Computed values

With r²SCAN, we obtain for IrTlO₃ (R3̄) a flat-surface absorptance averaged over the solar spectrum of 64 %, a plasmonic quality factor −ε1/ε2 at 633 nm of 0.00, a R(633 nm) of 25 % and a visible light transmittance of a film 10 nm thick of 71 %. With r²SCAN, we obtain for SrCd7P (I4mm) a flat-surface absorptance averaged over the solar spectrum of 29 %, a plasmonic quality factor −ε1/ε2 at 532 nm of 0.59, a R(532 nm) of 65 %, a visible light transmittance of a film 10 nm thick of 20 % and a polarization-dependent reflectance difference (532 nm) of 11 points. With r²SCAN, we obtain for LiMgGa (P-62m) a flat-surface absorptance averaged over the solar spectrum of 31 %, a plasmonic quality factor −ε1/ε2 at 250 nm of 2.03, a R(250 nm) of 73 % and a visible light transmittance of a film 10 nm thick of 18 %. With r2SCAN+rVV10, we obtain for Na8Ni3Ga4 (P-3m1) a flat-surface absorptance averaged over the solar spectrum of 24 %, a plasmonic quality factor −ε1/ε2 at 555 nm of 1.76, a R(555 nm) of 70 %, a visible light transmittance of a film 10 nm thick of 65 %, a polarization-dependent reflectance difference (555 nm) of 1 points and a ratio of the second-largest to the largest principal plasma energy of 1. With r²SCAN, we obtain for Pd3S8 (R-3) a flat-surface absorptance averaged over the solar spectrum of 48 %, a visible light transmittance of a film 200 nm thick of 0.0 %, a R(633 nm) of 51 %, a plasmonic quality factor −ε1/ε2 at 633 nm of 0.66 and a polarization-dependent reflectance difference (633 nm) of 7 points. With r²SCAN, we obtain for YPd2Ge2 (I4/mmm) a flat-surface absorptance averaged over the solar spectrum of 41 %, a plasmonic quality factor −ε1/ε2 at 633 nm of 0.40, a R(633 nm) of 55 %, a visible light transmittance of a film 10 nm thick of 45 %, a polarization-dependent reflectance difference (633 nm) of 24 points and a ratio of the second-largest to the largest principal plasma energy of 0.67. Calculations on Pt₄MoTa (Pmmm) with r²SCAN yield a flat-surface absorptance averaged over the solar spectrum of 38 %, a plasmonic quality factor −ε1/ε2 at 633 nm of 0.00, a R(633 nm) of 58 % and a visible light transmittance of a film 10 nm thick of 14 %. With r²SCAN, we obtain for HfWSi (F-43m) a flat-surface absorptance averaged over the solar spectrum of 32 %, a plasmonic quality factor −ε1/ε2 at 633 nm of 0.91 and a R(633 nm) of 74 %.